First-principles data

1. cubic ordered Na0.25Li0.75Cl [Pm-3m, cubic]: optB88-vdW mixing energy relative to NaCl and LiCl in the Fm-3m structure 28.86 meV atom⁻¹
2. tetragonal ordered Na0.5Li0.5Cl [P4/mmm, tetragonal]: optB88-vdW mixing energy relative to NaCl and LiCl in the Fm-3m structure 33.81 meV atom⁻¹